Compound, System, Theory, net charge of the reacting Co atom from Bader analysis of the transition state [e], net charge of the reacting Hf atom from Bader analysis of the transition state [e], net charge of the reacting Cl atom from Bader analysis of the transition state [e]
bare Co(0001), "reaction HfCl4 → HfCl3* + Cl* (dissociative adsorption), 0.84 nm² cell", r2SCAN+rVV10, 0.03, 2.08, -0.63